First-principles data

formula	space group	measured	functional	remark	calculated E_gap [eV]
barium titanium sulfide (BaTiS3)	P63mc, No. 186	BaTiS3 (hexagonal, P63cm): band gap 0.3 eV (approximate value)	HSE06	-	0.62
TlTeF5	Pm, No. 6	-	GGA-PBEsol	-	4.97
Hg3ZnBr4	P-1	-	HSE06	-	2.42
copper beryllium iodide (Cu5Be2I9)	P1, No. 1	-	HSE06	-	3.57
scandium zirconium germanide (ScZr2Ge2)	P4/mbm, No. 127	-	r²SCAN	-	0.00
cesium dysprosium zinc selenide (CsDyZnSe3)	Cmcm, No. 63	-	GW (G0W0@r2SCAN)	4f levels left out	3.79
rubidium lithium arsenide (Rb2LiAs7)	R3, No. 146	-	HSEsol	-	2.19
Pd3F8	C2/m	-	r²SCAN	-	0.57
BaSiO3	R-3m, No. 166	-	HSE06	-	5.32
TlAuF2	I4/mcm	-	HSE06	-	2.08
radium indium telluride (RaIn2Te4)	I422, No. 97	-	HSE06	-	1.58
rubidium tantalum sulfide (Rb3TaS4)	I-43m, No. 217	-	DD-r2SCANH with spin-orbit coupling	-	4.72
Rb2CuFeCl6	I4/mmm	-	r2SCANh	-	1.34
KSiB3	Cm	-	HSE06	-	2.79
thallium indium iodide (TlInI2)	Pmma, No. 51	-	HSE06	-	1.91
LuAgOTe	P4/nmm, No. 129	-	HSE06	-	1.89